- rubidium radium bromide (Rb<sub>2</sub>RaBr<sub>4</sub>) [I-42d]: r2SCAN+rVV10 electric field gradient (EFG) V<sub>zz</sub> at bromine nuclei 4.40 ×10²¹ V/m², EFG asymmetry parameter η at the Br site 0.60, size of the Br NMR quadrupolar coupling C<sub>Q</sub> 32.8 MHz, highest Br NQR frequency 17.4 MHz